According to HSE06 hybrid DFT, the Bi_B defect in cubic BAs (space group F-43m, cubic) (in its lowest form at each charge) (remark: not checked against measurements) has a change in defect formation energy at -1.5% volumetric strain under hydrostatic deformation, charge state 0 of 385 meV, a change in defect formation energy at +1.5% volumetric strain under hydrostatic deformation, charge state 0 of -376 meV, a formation energy relative to the unstrained crystal at -2% biaxial strain in the (001) plane, most stable orientation, defect charge 0 of 759 meV, a formation energy relative to the unstrained crystal at +2% biaxial strain in the (001) plane, most stable orientation, defect charge 0 of -789 meV, an E_form(ε = -1%) − E_form(ε = 0), uniaxial σ ∥ [110], q = 0, lowest-energy orientation of 158 meV and an E_form(ε = +1%) − E_form(ε = 0), uniaxial σ ∥ [110], q = 0, lowest-energy orientation of -226 meV.

At the HSE06 hybrid DFT level, F on O's site next to S on O's site in monoclinic HfO2 (space group P21/c) (in its lowest form at each charge) (remark: not checked against measurements) shows a ΔE^f (q = -1, EF = Ev, hydrostatic, ΔV/V0 = -1.5%) of 264 meV, a ΔE^f (q = -1, EF = Ev, hydrostatic, ΔV/V0 = +1.5%) of -222 meV, a formation energy at -2% (001) biaxial strain relative to the unstrained crystal, charge state -1, Fermi level at the valence band maximum of 332 meV, a formation energy at +2% (001) biaxial strain relative to the unstrained crystal, charge state -1, Fermi level at the valence band maximum of -341 meV, a ΔE^f (q = -1, EF = Ev, σ ∥ [100], ε = -1%) of 141 meV and a ΔE^f (q = -1, EF = Ev, σ ∥ [100], ε = +1%) of -135 meV.